Calculated properties

Compound; System; Functional; Remark; Result
a-InGaZnO (In:Ga:Zn = 1:3:2); "O atom (bonded to 3 Ga; 3.60 Å from the defect) at an O vacancy holding one H (charge -1; as H on metal; the missing O was bonded to 2 Ga and 1 Zn; nearest metals Ga at 1.5 Å, Ga at 1.7 Å, Zn at 2.3 Å, Ga at 3.2 Å and Ga at 3.3 Å)"; HSE06 on r2SCAN geometries; "such values missed their lab check; a learned potential made the glass; metals trap two of the electrons, and in HSE06 such forms are almost never as stable as charge +1"; quadrupole coupling C_Q of ¹⁷O 6.49 MHz
amorphous gallium-zinc oxide (5:1 Ga:Zn); "O atom (bonded to 3 Ga; 3.40 Å from the defect) at an O vacancy (charge 0; the missing O was bonded to 3 Ga; nearest metals Ga at 1.6 Å, Ga at 1.7 Å, Ga at 2.3 Å, Ga at 3.2 Å and Ga at 3.3 Å)"; DFT (r2SCAN); "such values missed their lab check; a learned potential made the glass; includes a lasting rearrangement of the glass"; "quadrupole coupling C_Q of ¹⁷O 5.63 MHz; field-gradient asymmetry η 0.55"
amorphous indium-zinc oxide (1:2 In:Zn); "O atom (bonded to 2 In and 1 Zn; 3.15 Å from the defect) at an O vacancy holding one H (charge +1; as H on metal; the missing O was bonded to 4 Zn; nearest metals Zn at 1.9 Å, Zn at 1.9 Å, Zn at 2.4 Å, Zn at 3.1 Å and Zn at 3.2 Å)"; DFT (r2SCAN); "such values missed their lab check; a learned potential made the glass"; "quadrupole coupling C_Q of ¹⁷O 4.17 MHz; field-gradient asymmetry η 0.30"
amorphous indium-zinc oxide (1:5 In:Zn); "O atom (bonded to 4 Zn; 2.67 Å from the defect) at an O vacancy holding two H (charge +2; as one H on metal and a hydroxyl; the missing O was bonded to 4 Zn; nearest metals Zn at 1.9 Å, Zn at 2.0 Å, Zn at 2.2 Å, Zn at 2.4 Å and Zn at 2.7 Å)"; LAK on r2SCAN geometries; "such values missed their lab check; a learned potential made the glass"; quadrupole coupling C_Q of ¹⁷O -3.12 MHz
amorphous indium-gallium oxide (3:1 In:Ga); "O atom (bonded to 2 In and 1 Ga; 3.57 Å from the defect) at an O vacancy (charge +2; the missing O was bonded to 3 In and 1 Ga; nearest metals In at 1.9 Å, In at 2.2 Å, Ga at 2.4 Å, In at 2.6 Å and In at 3.3 Å)"; HSE06 on r2SCAN geometries; "such values missed their lab check; a learned potential made the glass"; quadrupole coupling C_Q of ¹⁷O 4.15 MHz
amorphous In-Ga-Zn oxide (In:Ga:Zn = 4:1:1); "O atom (bonded to 2 In, 1 Ga and 1 Zn; 2.45 Å from the defect) at an O vacancy (charge +2; the missing O was bonded to 4 In; nearest metals In at 2.0 Å, In at 2.6 Å, In at 2.6 Å, In at 2.7 Å and In at 3.6 Å)"; LAK on r2SCAN geometries; "such values missed their lab check; a learned potential made the glass; includes a lasting rearrangement of the glass"; quadrupole coupling C_Q of ¹⁷O 4.31 MHz
amorphous indium-gallium oxide (1:5 In:Ga); O atom (bonded to 1 In and 2 Ga at 1.84 to 2.36 Å), quenched structure 5, no defects; HSE06 on r2SCAN geometries; "such values missed their lab check; a learned potential made the glass"; quadrupole coupling C_Q of ¹⁷O 4.18 MHz
a-InGaZnO (In:Ga:Zn = 10:1:1); "O atom (bonded to 4 In; 3.26 Å from the defect) at interstitial H (charge +1; as a hydroxyl; nearest metals In at 2.5 Å, In at 2.6 Å, In at 2.6 Å, In at 2.8 Å and In at 3.1 Å)"; LAK on r2SCAN geometries; "such values missed their lab check; a learned potential made the glass; includes a lasting rearrangement of the glass"; quadrupole coupling C_Q of ¹⁷O 3.86 MHz
amorphous In-Ga oxide (In:Ga = 1:2); O atom (bonded to 3 Ga at 1.80 to 2.22 Å), defect-free, quenched sample 3; HSE06 on r2SCAN geometries; "such values missed their lab check; a learned potential made the glass"; quadrupole coupling C_Q of ¹⁷O 5.16 MHz
a-InGaZnO (In:Ga:Zn = 2:1:2); "O atom (bonded to 3 In and 1 Zn; 2.71 Å from the defect) at an O vacancy holding two H (charge 0; as two H on metals; the missing O was bonded to 3 In and 1 Zn; nearest metals In at 2.0 Å, Zn at 2.1 Å, In at 2.2 Å, In at 2.3 Å and Zn at 3.6 Å)"; LAK on r2SCAN geometries; "such values missed their lab check; a learned potential made the glass"; quadrupole coupling C_Q of ¹⁷O -2.33 MHz
a-InGaZnO (In:Ga:Zn = 3:2:1); "O atom (bonded to 2 In, 1 Ga and 1 Zn; 3.89 Å from the defect) at interstitial H (charge -1; as a hydroxyl; nearest metals Ga at 2.3 Å, Ga at 2.5 Å, In at 2.6 Å, In at 3.1 Å and In at 3.2 Å)"; HSE06 on r2SCAN geometries; "such values missed their lab check; a learned potential made the glass; metals trap two of the electrons, and in HSE06 such forms are almost never as stable as charge +1; includes a lasting rearrangement of the glass"; quadrupole coupling C_Q of ¹⁷O -3.52 MHz
amorphous indium-gallium oxide (1:1 In:Ga); "O atom (bonded to 1 In and 2 Ga; 2.89 Å from the defect) at an O vacancy (charge +2; the missing O was bonded to 1 In and 2 Ga; nearest metals Ga at 1.9 Å, Ga at 2.1 Å, In at 2.4 Å, In at 3.4 Å and In at 3.6 Å)"; DFT (r2SCAN); "such values missed their lab check; a learned potential made the glass"; "quadrupole coupling C_Q of ¹⁷O 5.12 MHz; field-gradient asymmetry η 0.22"
amorphous gallium-zinc oxide (2:1 Ga:Zn); "O atom (bonded to 2 Ga and 1 Zn; to 2 Ga and 2 Zn without the defect; 2.45 Å from the defect) at an O vacancy holding two H (charge +2; as one H on metal and a hydroxyl; the missing O was bonded to 2 Ga and 2 Zn; nearest metals Ga at 1.7 Å, Ga at 2.3 Å, Zn at 2.4 Å, Zn at 2.5 Å and Ga at 3.5 Å)"; LAK on r2SCAN geometries; "such values missed their lab check; a learned potential made the glass"; quadrupole coupling C_Q of ¹⁷O 4.99 MHz
a-InGaZnO (In:Ga:Zn = 5:1:6); "O atom (bonded to 1 In and 3 Zn; 3.44 Å from the defect) at an O vacancy (charge 0; the missing O was bonded to 2 In and 1 Ga; nearest metals In at 1.6 Å, Ga at 1.7 Å, In at 2.4 Å, Zn at 3.3 Å and In at 3.6 Å)"; LAK on r2SCAN geometries; "such values missed their lab check; a learned potential made the glass; it may ionize in a larger cell"; quadrupole coupling C_Q of ¹⁷O -3.14 MHz
a-InGaZnO (In:Ga:Zn = 2:1:3); "O atom (bonded to 1 In, 1 Ga and 2 Zn; 2.80 Å from the defect) at an O vacancy holding one H (charge -1; as H on metal; the missing O was bonded to 2 In, 1 Ga and 1 Zn; nearest metals In at 1.8 Å, In at 2.2 Å, Ga at 2.4 Å, Zn at 2.8 Å and Zn at 3.4 Å)"; DFT (r2SCAN); "such values missed their lab check; a learned potential made the glass; it may ionize in a larger cell; metals trap two of the electrons, and in HSE06 such forms are almost never as stable as charge +1; includes a lasting rearrangement of the glass"; "quadrupole coupling C_Q of ¹⁷O 2.81 MHz; field-gradient asymmetry η 0.77"
amorphous In-Ga-Zn oxide (In:Ga:Zn = 1:4:1); O atom (bonded to 1 In and 2 Ga at 1.78 to 2.15 Å), defect-free, quenched sample 4; HSE06 on r2SCAN geometries; "such values missed their lab check; a learned potential made the glass"; quadrupole coupling C_Q of ¹⁷O 5.40 MHz
amorphous InGaZnO4 (cooled at 3 K/ps); "O atom (bonded to 1 In, 1 Ga and 2 Zn; 2.45 Å from the defect) at interstitial H (charge +1; as a hydroxyl; nearest metals In at 2.6 Å, In at 2.6 Å, In at 2.6 Å, Zn at 2.7 Å and Zn at 3.0 Å)"; HSE06 on r2SCAN geometries; "such values missed their lab check; a learned potential made the glass"; quadrupole coupling C_Q of ¹⁷O 4.55 MHz
amorphous In-Ga-Zn oxide (In:Ga:Zn = 1:3:6); "O atom (bonded to 1 Ga and 3 Zn; 3.63 Å from the defect) at interstitial H (charge -1; as a hydroxyl; nearest metals Zn at 2.3 Å, Zn at 2.4 Å, Ga at 2.6 Å, Zn at 2.6 Å and In at 3.0 Å)"; HSE06 on r2SCAN geometries; "such values missed their lab check; a learned potential made the glass; metals trap two of the electrons, and in HSE06 such forms are almost never as stable as charge +1; includes a lasting rearrangement of the glass"; quadrupole coupling C_Q of ¹⁷O 4.01 MHz
a-InGaZnO (In:Ga:Zn = 3:1:1); "O atom (bonded to 2 In, 1 Ga and 1 Zn; 3.10 Å from the defect) at an O vacancy holding one H (charge +1; as H on metal; the missing O was bonded to 2 In and 2 Zn; nearest metals Zn at 1.7 Å, Zn at 1.8 Å, In at 2.5 Å, In at 2.7 Å and Zn at 3.6 Å)"; HSE06 on r2SCAN geometries; "such values missed their lab check; a learned potential made the glass"; quadrupole coupling C_Q of ¹⁷O 2.88 MHz
amorphous gallium-zinc oxide (1:1 Ga:Zn); "O atom (bonded to 2 Ga and 1 Zn; 3.35 Å from the defect) at interstitial H (charge -1; as H on metal; nearest metals Zn at 1.7 Å, Zn at 1.7 Å, Zn at 2.8 Å, Zn at 3.1 Å and Ga at 3.2 Å)"; DFT (r2SCAN); "such values missed their lab check; a learned potential made the glass; usually not the lowest form at this charge"; "quadrupole coupling C_Q of ¹⁷O 5.09 MHz; field-gradient asymmetry η 0.67"
amorphous In-Ga-Zn oxide (In:Ga:Zn = 1:1:2); "O atom (bonded to 2 In and 1 Zn; 3.49 Å from the defect) at an O vacancy with one H 3.1 Å away (charge -1; as H on metal; the missing O was bonded to 1 In, 1 Ga and 2 Zn; the metals nearest to the vacant site are In at 1.7 Å, In at 2.1 Å, Zn at 2.2 Å, Ga at 2.7 Å and Zn at 3.2 Å)"; HSE06 on r2SCAN geometries; "such values missed their lab check; a learned potential made the glass; metals trap two of the electrons, and in HSE06 such forms are almost never as stable as charge +1; includes a lasting rearrangement of the glass"; quadrupole coupling C_Q of ¹⁷O 2.86 MHz
a-InGaZnO (In:Ga:Zn = 1:1:4); "O atom (bonded to 1 In and 3 Zn; 2.60 Å from the defect) at an O vacancy holding one H (charge -1; as H on metal; the missing O was bonded to 1 In and 3 Zn; nearest metals Zn at 1.7 Å, Zn at 1.9 Å, Zn at 2.0 Å, In at 2.4 Å and Zn at 3.6 Å)"; DFT (r2SCAN); "such values missed their lab check; a learned potential made the glass; it may ionize in a larger cell; metals trap two of the electrons, and in HSE06 such forms are almost never as stable as charge +1; includes a lasting rearrangement of the glass; the sign means little, as η is near 1"; "quadrupole coupling C_Q of ¹⁷O -2.01 MHz; field-gradient asymmetry η 0.91"
amorphous indium-gallium oxide (2:1 In:Ga); "O atom (bonded to 2 In and 1 Ga; 2.72 Å from the defect) at an O vacancy with one H 2.8 Å away (charge -1; as H on metal; the missing O was bonded to 2 In and 2 Ga; the metals nearest to the vacant site are In at 1.8 Å, Ga at 1.9 Å, In at 2.2 Å, Ga at 2.5 Å and Ga at 3.6 Å)"; LAK on r2SCAN geometries; "such values missed their lab check; a learned potential made the glass; metals trap two of the electrons, and in HSE06 such forms are almost never as stable as charge +1; includes a lasting rearrangement of the glass"; quadrupole coupling C_Q of ¹⁷O 3.40 MHz
amorphous In-Zn oxide (In:Zn = 1:1); "O atom (bonded to 2 In and 1 Zn; to 3 In and 1 Zn without the defect; 2.91 Å from the defect) at an O vacancy holding two H (charge 0; as two H on metals; the missing O was bonded to 3 In; nearest metals In at 1.9 Å, In at 2.3 Å, In at 2.4 Å, Zn at 3.2 Å and Zn at 3.3 Å)"; DFT (r2SCAN); "such values missed their lab check; a learned potential made the glass; includes a lasting rearrangement of the glass"; "quadrupole coupling C_Q of ¹⁷O 1.43 MHz; field-gradient asymmetry η 0.32"
a-InGaZnO (In:Ga:Zn = 3:1:2); "O atom (bonded to 1 In and 2 Ga; 3.41 Å from the defect) at interstitial H (charge -1; as H on metal; nearest metals Zn at 1.6 Å, Zn at 1.8 Å, Zn at 3.0 Å, Zn at 3.6 Å and Ga at 3.7 Å)"; LAK on r2SCAN geometries; "such values missed their lab check; a learned potential made the glass; usually not the lowest form at this charge; includes a lasting rearrangement of the glass"; quadrupole coupling C_Q of ¹⁷O 4.72 MHz
a-InGaZnO (In:Ga:Zn = 2:3:1); "O atom (bonded to 3 In and 1 Ga; 3.11 Å from the defect) at an O vacancy holding one H (charge +1; as H on metal; the missing O was bonded to 1 In, 1 Ga and 1 Zn; nearest metals In at 1.7 Å, Zn at 2.1 Å, Ga at 2.4 Å, In at 3.2 Å and In at 3.4 Å)"; LAK on r2SCAN geometries; "such values missed their lab check; a learned potential made the glass; includes a lasting rearrangement of the glass; the sign means little, as η is near 1"; quadrupole coupling C_Q of ¹⁷O 2.27 MHz
amorphous In2O3; "O atom (bonded to 4 In; 3.52 Å from the defect) at an O vacancy holding one H (charge -1; as H on metal; the missing O was bonded to 3 In; nearest metals In at 1.7 Å, In at 1.9 Å, In at 2.2 Å, In at 3.3 Å and In at 3.7 Å)"; DFT (r2SCAN); "such values missed their lab check; a learned potential made the glass; the structure isn't a minimum in HSE06; it may ionize in a larger cell; metals trap two of the electrons, and in HSE06 such forms are almost never as stable as charge +1; the sign means little, as η is near 1"; "quadrupole coupling C_Q of ¹⁷O 2.77 MHz; field-gradient asymmetry η 0.90"
amorphous In-Ga-Zn oxide (In:Ga:Zn = 2:1:1); "O atom (bonded to 2 In and 1 Ga; 3.82 Å from the defect) at interstitial H (charge +1; as a hydroxyl; nearest metals Ga at 2.3 Å, In at 2.6 Å, In at 2.8 Å, Ga at 3.1 Å and In at 3.2 Å)"; HSE06 on r2SCAN geometries; "such values missed their lab check; a learned potential made the glass; includes a lasting rearrangement of the glass"; quadrupole coupling C_Q of ¹⁷O 5.36 MHz
amorphous gallium-zinc oxide (1:5 Ga:Zn); O atom (bonded to 1 Ga and 3 Zn at 1.87 to 2.27 Å), quenched structure 5, no defects; DFT (r2SCAN); "such values missed their lab check; a learned potential made the glass"; "quadrupole coupling C_Q of ¹⁷O -3.31 MHz; field-gradient asymmetry η 0.79"
amorphous indium-zinc oxide (5:1 In:Zn); "O atom (bonded to 4 In; 2.78 Å from the defect) at an O vacancy holding one H (charge +1; as H on metal; the missing O was bonded to 4 In; nearest metals In at 2.0 Å, In at 2.4 Å, In at 2.5 Å, In at 2.7 Å and Zn at 3.1 Å)"; LAK on r2SCAN geometries; "such values missed their lab check; a learned potential made the glass"; quadrupole coupling C_Q of ¹⁷O 2.43 MHz
amorphous gallium-zinc oxide (1:2 Ga:Zn); "O atom (bonded to 2 Ga and 2 Zn; 3.83 Å from the defect) at an O vacancy (charge +2; the missing O was bonded to 1 Ga and 2 Zn; nearest metals Zn at 1.7 Å, Ga at 2.6 Å, Zn at 3.1 Å, Zn at 3.2 Å and Ga at 3.3 Å)"; HSE06 on r2SCAN geometries; "such values missed their lab check; a learned potential made the glass"; quadrupole coupling C_Q of ¹⁷O -4.12 MHz